the gas-phase reaction ZrCl3(NHEt) → ZrHCl3 + HN=CHMe was studied in PBE0-D3(BJ) (remark: not checked against measurements), where its molar enthalpy of reaction, Δ_rH_m, at 298 K equals 232.1 kJ/mol and its ΔS(298 K, 1 bar) for the reaction equals 157 J/(mol K). Within r2SCAN+rVV10, ZrO<sub>2</sub>:Sr (Pca2₁, 3.12% cation-site substitution, 1.56% of O sites vacant for charge balance) ((001) film, ε<sub>xx</sub> = ε<sub>yy</sub> = +2%, single SQS cell (Zr<sub>31</sub>SrO<sub>63</sub>)) is found to have a mean BEC of Sr of 2.63 e, a mean BEC of Zr of 5.34 e and a mean BEC of O of -2.67 e. atomic H adsorbed on Si-terminated IrSi(011) (axes b < a < c) (slab cell with a surface area of 1.57 nm²) was studied in optB88-vdW//rev-vdW-DF2 (remark: not checked against measurements; the thin slab's top layer has slid), where its adlayer formation energy per adsorbate at 15.3/nm², with gas-phase H<sub>2</sub> as the reference state equals -0.36 eV. tBuOH adsorbed on α-cristobalite SiO2(101) with 2.4 OSiMe3 and 2.4 OH per nm² (molecular adsorption, coverage 0.61 nm⁻²) was studied in r2SCAN+rVV10 (remark: distant slab atoms move, so it may depend on the cell's size; one of several forms of this termination), where its shortest hydrogen bond donated by surface O-H groups, H···O distance equals 1.82 Å and its largest change in d(C–O) from the free to the adsorbed molecule equals 0.013 Å. gaseous SiH2I (name: iodosilyl radical) was studied in ωB97M-V without VV10//ωB97X-D3(BJ), where its dipole moment equals 0.93 D. Within PBE0-D3(BJ), the gas-phase reaction Al(tBu)3 + HF → Al(tBu)2F + isobutane (remark: not checked against measurements; the reactants first form a complex; the barrier from the reactants' complex may be much higher) is found to have a single-step enthalpy barrier at 298 K from separated reactants of -31.1 kJ/mol and an entropy change from separated reactants to the transition state of one step (298 K, 1 bar) of -145 J/(mol K). the surface reaction MoOI<sub>2</sub>_ads → MoOI_ads + I_ads on single-crystal Mo(110) was studied in harmonic transition-state theory on rev-vdW-DF2 (remark: this method missed its lab check on barriers), where its log10 of the rate constant of the forward reaction in s⁻¹ at 200 °C equals 11.9, its log10 of the rate constant of the forward reaction in s⁻¹ at 300 °C equals 12.0, its log10 of the rate constant of the forward reaction in s⁻¹ at 400 °C equals 12.0 and its log10 of the backward rate constant in site⁻¹ s⁻¹ at 300 °C and unit coverages equals 7.8. A carbon-on-nitrogen substitution in beta-Si<sub>3</sub>N<sub>4</sub> (charge 0, spin 1/2, on the N site with 3 Si at a mean 1.73 Å, about C3h symmetry, nucleus: N with 3 Si at 1.73 Å, 5.79 Å from the atom with the most spin, mean of 2 alike) was studied in hybrid DFT (HSE06), where its isotropic part of the nitrogen-14 hyperfine tensor equals 0.29 MHz, its nitrogen-14 anisotropic hyperfine parameter (A∥ − a)/2 equals 0.20 MHz, its ¹⁴N quadrupole coupling constant e²qQ/h equals -2.29 MHz, its asymmetry of the EFG tensor equals 0.00, its N↑ − N↓ in the atom's Voronoi cell equals 0.003 electrons and its l = 1 component of the spin population in the atom's PAW sphere equals 0.002 electrons. hexagonal AlN in No. 186 (hexagonal wurtzite, uniaxial [0001] tension superimposed on a constant hydrostatic tensile preload of 2 GPa, other stresses relaxed, stress and strain zeroed after preloading) was studied in DFT (PBEsol) (remark: not checked against measurements), where its ideal tensile strength (first maximum of the true stress) equals 38.6 GPa and its engineering strain corresponding to the ideal tensile strength equals 15.8 %. Within r2SCAN+rVV10, zinc- and zirconium-codoped wurtzite GaN, with 16.7% and 16.7% of cation sites occupied, respectively ((0001) film, ε<sub>xx</sub> = ε<sub>yy</sub> = 0%, single SQS cell (Ga<sub>32</sub>Zn<sub>8</sub>Zr<sub>8</sub>N<sub>48</sub>)) (remark: not checked against measurements) is found to have a longitudinal sound velocity v<sub>33</sub>^D of 7.00 km/s. pyrrole adsorbed on 4H-SiC(0001), with one OH on each top Si atom (molecular adsorption, coverage 1.02 nm⁻²) was studied in rev-vdW-DF2//r2SCAN+rVV10 (remark: not checked against measurements; an idealized termination), where its E<sub>ads</sub> (negative for stable adsorption) equals -0.38 eV. The reaction I(g) → I(surface) on initially clean NiSi(010) (Pnma setting, b the shortest axis) after adsorption of 7.1 I/nm² (1.13 nm² slab cell) was studied in r2SCAN+rVV10 (remark: not checked against measurements; a rebuilt layer, which a real surface needn't reach; the starting surface has a lower form), where its mean reaction energy between zero coverage and this coverage equals -2.62 eV.